Simulation summary

hydroxyl-covered wurtzite-type ZnO(0001) bearing 5.6 bridge-bonded OH groups per square nanometer, F atom (bonded to C; one of 6 alike) of intact adsorbed hexafluoroacetylacetone (enol), coverage 0.92 per nm² | PBEsol ΔSCF on r2SCAN+rVV10 geometries (remark: not checked against measurements; the slab has an unscreened polarization field; a bond of the surface opens) | ΔE_B(F 1s) vs. F bonded to C in gas-phase Hhfac, mean of 6 alike atoms -3.31 eV
a single O adatom on Zr(0001) | transition-state theory on PBEsol (remark: the same calculation in r2SCAN+rVV10 missed its lab check on barriers) | adatom hop rate per path along the easy diffusion direction at 25 °C 0.086 s⁻¹ | adatom hop rate per path along the easy diffusion direction at 100 °C 56 s⁻¹ | adatom hop rate per path along the easy diffusion direction at 250 °C 90000 s⁻¹ | adatom hop rate per path along the easy diffusion direction at 400 °C 5.4e+06 s⁻¹
H-passivated Si(001)-(2×1) with +1.5% biaxial in-plane strain, neutral Te atom on Si's site, 2.44 nm² cell | RPBE//r2SCAN+rVV10 (remark: r2SCAN+rVV10 missed its lab check; includes a rearrangement of the surface) | ΔE(9→3) under a dimer row, negative when favorable -0.22 eV
second transition state in the aqueous oxidation of the Ge-Ge bond of Ge(OGeH3)2(GeH3)-GeH3 (a cluster model of germanium under its native oxide) by H2O2, 3 further explicit waters, etchant at 1 mol/L, multistep oxidation; at this point: Ge-O forms, Ge-Ge breaks and O-O breaks | ωB97M-V/SMD//B3LYP-D4 | Ge(central)–Ge(leaving) Wiberg index 0.74 | q_IAO(central Ge) 0.98 e | leaving-germanium IAO charge 0.29 e
tungsten in Im3̄m, no. 229, In randomly substituted for W, 12.0 per 100 lattice sites | r2SCAN on PBEsol geometries | approximate W share of the projected DOS at the Fermi level 95 % | approximate In share of the projected DOS at the Fermi level 5 %
dissociation of adsorbed Mo(NH₃)I₂ into adsorbed Mo(NH₃)I and I on Mo/N-terminated β-Mo₂N(001) | rev-vdW-DF2 (remark: the saddle has no imaginary mode on a rigid slab; the saddle is mainly another motion than the bond's breaking) | d_TS(Mo-I), breaking bond 2.94 Å | transition-state net Bader charge of the adsorbate -0.21 e | zero-point energy correction to the forward activation energy -0.01 eV
nitrogen dangling bond (two silicon neighbors) with added fluorine close to the interface between Si₂N₂O and (001) silicon, 3.2 Å into the amorphous Si2N2O from interface 2 | r²SCAN (remark: one site in one model; shallow levels aren't counted; a lower structure may be missing) | charge state of lowest formation energy over the whole Si band gap 0.00 e
clean Al(111) surface, C atom (in C2H6Ga; bonded to 3 H and Ga; one of 2 alike) of the adsorbed product of the step GaMe3 → GaMe2* + Me*, coverage 0.91 per nm² | PBEsol ΔSCF on r2SCAN+rVV10 geometries (remark: its lab check passed, but had no case like this; the product may have lower forms) | C 1s BE (vs. E_F, one-point calibration to experiment) 283.55 eV